Computed values

Calculations on MnOF2(11-1) in P21/c (outermost layer F, subsurface F and MnF, from the bulk band edges) with HSE06 yield an electron affinity of 5.32 eV. Calculations on the (110) surface of A15 Ti3Ir in Pm-3n (ending in Ti over Ir) with r²SCAN yield a work function of 3.79 eV. Calculations on an O monovacancy (V_O) in bixbyite scandium sesquioxide with r2SCAN with HSE06 band edges yield a unpaired electrons (charge +2) of 0.00, a unpaired electrons (charge +1) of 1, a unpaired electrons (charge 0) of 0.00, a unpaired electrons (charge -1) of 1 and a unpaired electrons (charge -2) of 0.00. Calculations on U2W3Si4(001) in P21/c (outermost layer a half layer of W, subsurface U) with r²SCAN yield a tensile surface stress averaged over directions of 2.5 N/m. With r2SCAN+U+rVV10, we obtain for LiVI4 in P-1 a net moment of 0.33 μB/atom. With r2SCAN+rVV10, we obtain for Hf(SeO3)2 in R3 a calculated least direct gap with spin-orbit coupling of 4.51 eV. Calculations on Al on Zr's site next to a vacancy of O in HfZrO4 in Pc (an ordered alloy) with r²SCAN yield a metastable transition level above valence band (-2/-3) of 4.48 eV. With r2SCAN+rVV10 with HSE06 band edges, we obtain for Cl incorporated on the F sublattice (Cl_F) in Sb2F7 in P21/m (Wyckoff 4f, x = 0.09, y = 0.01, z = 0.78, most favourable chemical potentials for this defect) (remark: further charges may be stable) a formation energy with Fermi level in mid gap of 0.93 eV.